First-principles data

BaAgSeF (P4/nmm); full matrix elements in PBEsol, on HSE06's bands; electron mobility from full matrix elements 64 cm²/(V s)
CdBeS2 (Pna21); full matrix elements in PBEsol, on HSE06's bands; electron mobility from full matrix elements 210 cm²/(V s)
Ag2HgSiSeS3 (Cm); full matrix elements in PBEsol, on HSE06's bands; electron mobility from full matrix elements 310 cm²/(V s)
calcite-type InBO3 (R-3c); full matrix elements in PBEsol, on HSE06's bands; electron mobility from full matrix elements 71 cm²/(V s)
Be2Si2Sb3P (C2); full matrix elements in PBEsol, on HSE06's bands; electron mobility from full matrix elements 690 cm²/(V s); hole mobility from full matrix elements 1600 cm²/(V s)
Ag2BeSnS4 (I-42m); full matrix elements in PBEsol, on HSE06's bands; electron mobility from full matrix elements 430 cm²/(V s)
ordered Cd0.25Zn0.75Se (P-43m); full matrix elements in PBEsol, on HSE06's bands; electron mobility from full matrix elements 790 cm²/(V s); hole mobility from full matrix elements 60 cm²/(V s)
CuGa3P2Se2 (P-4m2); full matrix elements in PBEsol, on HSE06's bands; electron mobility from full matrix elements 1800 cm²/(V s)
CdI2-type SiS2; full matrix elements in PBEsol, on HSE06's bands; electron mobility from full matrix elements 90 cm²/(V s)
AgGaAl2As2Te2 (P-4m2), carriers: electrons; full matrix elements in PBEsol, on HSE06's bands; electron mobility from full matrix elements 1900 cm²/(V s)
Li2SrSnTe4 (I-42m); full matrix elements in PBEsol, on HSE06's bands; electron mobility from full matrix elements 100 cm²/(V s)
Cs2AgAlCl6 (Fm-3m), carriers: both; full matrix elements in PBEsol, on HSE06's bands; electron mobility from full matrix elements 37 cm²/(V s); hole mobility from full matrix elements 1 cm²/(V s)
Y2O2Se (P-3m1); full matrix elements in PBEsol, on HSE06's bands; electron mobility from full matrix elements 51 cm²/(V s); hole mobility from full matrix elements 32 cm²/(V s)
ordered Sr0.25Ca0.75O (Pm-3m); full matrix elements in PBEsol, on HSE06's bands; electron mobility from full matrix elements 51 cm²/(V s)
NaInCl4 (C2/m); full matrix elements in PBEsol, on HSE06's bands; electron mobility from full matrix elements 27 cm²/(V s)
GaAlS3 (Cc); full matrix elements in PBEsol, on HSE06's bands; electron mobility from full matrix elements 100 cm²/(V s)
Ga2SiTe (I-42d), carriers: electrons; full matrix elements in PBEsol, on HSE06's bands; electron mobility from full matrix elements 230 cm²/(V s)
ordered CdSe0.5S0.5 (P3m1); full matrix elements in PBEsol, on HSE06's bands; electron mobility from full matrix elements 600 cm²/(V s); hole mobility from full matrix elements 51 cm²/(V s)
Sm2O2S (P-3m1); full matrix elements in PBEsol, on HSE06's bands; electron mobility from full matrix elements 48 cm²/(V s); hole mobility from full matrix elements 14 cm²/(V s)
Sr2SiSe2S2 (Ama2); full matrix elements in PBEsol, on HSE06's bands; electron mobility from full matrix elements 24 cm²/(V s); hole mobility from full matrix elements 10 cm²/(V s)
orthorhombic perovskite NdInO3; full matrix elements in PBEsol, on HSE06's bands; electron mobility from full matrix elements 90 cm²/(V s)
ErAlO3 (Pnma); full matrix elements in PBEsol, on HSE06's bands; electron mobility from full matrix elements 11 cm²/(V s)
Cd2SiS4 (I-4), carriers: both; full matrix elements in PBEsol, on HSE06's bands; electron mobility from full matrix elements 190 cm²/(V s); hole mobility from full matrix elements 13 cm²/(V s)
chalcopyrite CuAlSe2; full matrix elements in PBEsol, on HSE06's bands; electron mobility from full matrix elements 1000 cm²/(V s)